DFT results

| crystal | symmetry | system | theory | remark | result |
|---|---|---|---|---|---|
| Al3N2As | Cmc21, No. 36 | - | r²SCAN | - | D_calc 3.796 g/cm3; mean NN distance 1.998 Å; a 10.31 Å; b-axis length 5.813 Å; c-axis lattice parameter 5.369 Å; mean separation ⟨d⟩ between arsenic and its 4 closest neighbors 2.432 Å |
| Sr4PdAu7Sn2Ge6 | I-42m | - | PET-OMAD-S (machine-learned potential) | - | enthalpy of formation -0.57 eV atom⁻¹ |
| strontium titanium niobium boride (Sr2TiNbB8) | Immm, No. 71 | - | r²SCAN | - | electronic DOS in a window of about ±0.4 eV centered on the Fermi energy 0.297 states/eV per atom; alloy formation enthalpy from the P6/mmm parent compounds SrNbB4 and SrTiB4 -2.179 meV per atom |
| Cd2Zn3S2Te3 | R3m | neutral S vacancy (next to 1 Cd and 3 Zn), 30-atom cell, from the pure elements | MS-PBEl | doubtful: it includes the strain energy of another functional's geometry | formation energy E_f 2.23 eV |
| Hf3Zr3In intermetallic | P63/m, No. 176 | neutral vacancy on the Hf sublattice, 28-atom cell, from the pure elements | SevenNet-l3i5 (machine-learned potential) | - | formation energy E_f 1.46 eV |
| Sr2V2O7 | C2/m | Ti substituting for V, 1 in 6 | r2SCAN+rVV10 | - | M_tot per cell 1 Bohr magnetons; max. atomic spin moment ms 0.443 Bohr magnetons |
| scandium zinc nitride (Sc3ZnN) | Cmcm, No. 63 | (110)-oriented surface, 6.3 Å film | r²SCAN | - | work function φ 2.79 eV |
| Pd3Au | I4/mmm | neutral Au-on-Pd antisite (site 2 of 2), 32-atom cell, Au-rich | r2SCAN+SOC | doubtful: it includes the strain energy of another functional's geometry | formation energy E_f -0.25 eV |